Simulation summary

LDA on r2SCAN+rVV10 geometries predicts that a free-standing (101) film of 6 cation layers cut from tetragonal (P42/nmc) ZrO2 (indexed on a 3.6 × 3.6 × 5.2 Å cell, bare, doped with 1 Mg for Zr and 1 O vacancy per 45 Å² cell, dopants in the middle layers) (remark: not checked against measurements; the doped film is only metastable; includes a rearrangement of a face) has a Mg substitution energy, rocksalt MgO consumed and monoclinic ZrO2 produced of 1.420 eV per Mg and a doping-induced change in vacuum-level offset (absolute value) of 0.32 eV.